BaMg2Sb2 in I4/mmm, calculated at 300 K
functional: r²SCAN+rVV10
single-grain lattice thermal conductivity κl (a axis, 100 nm grain): 2.2 W/(m·K)
intragranular κ_lat along the b axis (grain size 100 nm): 2.2 W/(m·K)
κL along c in a single 100 nm grain: 0.90 W/(m·K)